First-principles data

Formula	System	Method	Remark	s-orbital spin population in the atom's PAW sphere [electrons]	p-orbital spin population in the atom's PAW sphere [electrons]	d-projected spin population within the atomic PAW sphere [electrons]
a-InGaZnO (In:Ga:Zn = 1:1:2)	Zn atom (neighbours O at 1.93, 1.98, 2.09 and 2.25 Å; nearest metal Zn at 2.87 Å; 1.9 Å from the defect) at an O vacancy (charge +1; the missing O was bonded to 1 In and 2 Zn; nearest metals Zn at 1.9 Å, In at 2.0 Å, Zn at 2.4 Å, Zn at 2.8 Å and In at 3.4 Å)	r2SCAN meta-GGA	a learned potential made the glass; this form is never the stable one in HSE06	0.014	0.020	0.015